DFT results

ZnC₂PH₆Cl (P2₁/c) by the Bethe-Salpeter equation (on r²SCAN's bands) -> BSE binding energy of the lowest singlet exciton 0.758 eV, splitting between the lowest singlet and the lowest bright exciton 254 meV, energy of the first non-dark singlet exciton relative to the lowest singlet 64 meV, total oscillator strength of the lowest bright exciton 0.15 per nm³, first bright exciton's oscillator strength in its most strongly absorbed polarisation 0.4 per nm³, ΔEST 389.7 meV